Computed values

- Fe1 Mn1 Ni3 Pt1 (Pmmm, no. 47), m/n superlattice, m = 1, n = 1: r²SCAN N(E) within ~0.4 eV of E$_F$ 0.800 states/eV per atom, electron spin polarization in an energy window around E$_F$ -51.80 %, maximum local spin moment 3.627 Bohr magnetons
- Zr2Co2Pd (Immm): PET-OMat-S (machine-learned potential) bulk modulus B 155 GPa
- Br6 Cd1 Cs2 Mn1 (P$\bar{6}$m2, no. 187), m/n superlattice, m = 2, n = 2: PBEsol (remark: not the ground state) net magnetic moment μ 0.50 μ_B/atom
- BaLa2O2 (I4/mmm): PBEsol calculated band gap 0.00 eV